First-principles data

At the HSE06 level, V_Si near the interface of SiO2 on the polar faces of 4H-SiC, model 4 (site bound to 4 C in 4H-SiC, 1.3 Å from interface 2, where its (000-1) carbon face meets SiO2) (remark: one site in one model; a metastable level; the defect moves or rebonds away from this site; includes a wider rearrangement of the stack; its rebonding leaves an atom further out short of a bond; not converged with the cell's size; this method missed its lab check) shows an ε(+1/0) − E_VBM, 4H-SiC of 2.58 eV, a (+1/0) level below E_C of 4H-SiC of 0.55 eV, an E_t − E_v (+1/0), a-SiO2 of 5.08 eV and an energy from the +1/0 transition level up to the amorphous SiO2 CBM of 2.39 eV.